We ran rSCAN on the (11-20) facet of rhombohedral AlBN₂ [R3m] (8.5-Å-thick slab) and found that its electron affinity χ is 2.3 eV.
We ran r2SCAN+D4 on the (1 0 0) facet of tetragonal Al₅P₂As₃ [I-4m2] (7.9-Å-thick slab) and found that its calculated electronic band gap is 1.5 eV.
When monoclinic LaCu₂InO₄ [C2/m] (at a (001) biaxial strain of +2%, indices referred to the ordered structure's axes) is calculated with GGA-PBE, the unit-cell parameter a is 11.92 angstrom, the b is 3.716 angstrom and the c lattice constant is 6.145 angstrom.
We ran PET-OMat-S+D3(BJ) (machine-learned potential) on monoclinic BiSbSeTe₂ [Pm] and found that its volume is 31 A^3/atom.
When a 2D sheet of Hf₂ZrSeS₅ is calculated with PET-OMAD-S (machine-learned potential), the alloy formation energy referenced to the corresponding Hf₂ZrSe₆ and Hf₂ZrS₆ sheets is 0.787 meV per atom.
When the (0 1 0) facet of monoclinic Na₂ZnSnO₄ [C2/m] (6.3-Å-thick slab) is calculated with PBEsol+D3, the ionization potential is 4.8 eV.
When Sb substituting for Ta in TaWS2Se2 [P3m1] (1 in 4) is calculated with PBE+rVV10L, the average DOS within approximately ±0.4 eV of the Fermi level is 0.242 states/eV per atom.
When monoclinic Al₂InGaN₄ [Pm] is calculated with PET-MAD-S 1.6 (machine-learned potential), the volume is 12 A^3/atom.
When the (0 1 0) facet of monoclinic Cd₃ZnS₂Se₂ [Cm] (4.1-Å-thick slab) is calculated with GGA-PBEsol, the ⟨dNN⟩ is 2.381 angstrom, the slab thickness between the outermost nuclei is 2.670 angstrom and the minimum interatomic distance is 2.258 angstrom.
When the (1 1 0) facet of thortveitite-type magnesium pyroarsenate (10.3-Å-thick slab) is calculated with GGA-PBE (remark: doubtful: the cells may differ in a second way, such as a distortion that only some of them made, so their differences needn't come from the stated change), the calculated direct band gap is 3.177 eV.
We ran GGA-PBEsol on a neutral Se vacancy (site 2 of 5) in Hg4ZnSe5 [Cm] (30-atom cell, from the pure elements) and found that its energy of formation is 1.5 eV.
We ran GGA-PBEsol on the (1 0 0) facet of orthorhombic FeCoB₂ [Pmn2₁] (4.5-Å-thick slab) and found that its work function φ is 5.2 eV.
When a (110) film of MgZnO2 (about 8 Å thick ({100} on the underlying cubic axes), with Fe for the outermost Zn) is calculated with GGA-PBEsol, the magnetization M is 0.5 μB/atom.
We ran HSE on Mg substituting for Li in RbLi2H3 [P-3m1] (1 in 8) and found that its calculated maximum bandgap in the neighbourhood of the Fermi energy is 3.333 eV and its calculated energy gap between occupied and unoccupied states is 0.000 eV.
We ran PBEsol0 on a neutral Mo vacancy (next to 6 S) in hexagonal MoSSe [P-6m2] (calculated in a cell of 24 atoms) (remark: doubtful: the moment doesn't fit the electron count, so bands are partly filled on this k-mesh) and found that its calculated energy gap between occupied and unoccupied states is 0.000 eV, its total magnetic moment per cell is 1.5 Bohr magnetons and its largest local magnetic moment (spin contribution) is 0.176 Bohr magnetons.
We ran GGA-PBE on the (10-10) facet of NiAs-type magnesium telluride (11.0-Å-thick slab) and found that its specific surface energy is 0.4 J/m^2.
When a neutral S vacancy (site 1 of 4) in orthorhombic WMo₃S₈ [Pmm2] (24-atom supercell, elemental reference states) is calculated with PBE+D3(BJ), the energy of formation is 3.3 eV.
We ran LDA on the (10-10) surface of MgZnSe2 [P63mc] (3.6 Å film) and found that its electron affinity χ is 3.8 eV.
When monoclinic LaYNb₂O₈ [P2] is calculated with HSE06@PBE, the calculated electronic band gap is 5.3 eV.
We ran GGA-PBE on the (11-20) facet of hexagonal SrLa [P-6m2] (5.8-Å-thick slab) and found that its work function φ is 2.6 eV.
When the (1 0 0) facet of tetragonal CaPd₂As₂ [I4/mmm] (8.6-Å-thick slab) is calculated with r²SCAN, the ⟨dNN⟩ is 2.579 angstrom, the slab thickness between the outermost nuclei is 6.939 angstrom and the minimum interatomic distance is 2.436 angstrom.
We ran r2SCAN+D3(BJ)-ATM on the (1 0 0) facet of wurtzite-derived magnesium germanium nitride (11.0-Å-thick slab) and found that its electron affinity χ is 3.2 eV.
When monoclinic TiSiN₂O [Cc] is calculated with GGA-PBEsol (remark: doubtful), the electron band mass is 4.54 m₀.
When trigonal PbSi₅C₆ [P31m] is calculated with GGA-PBEsol (remark: doubtful: it includes the strain energy of another functional's geometry), the ΔHf is 0.1 eV/atom.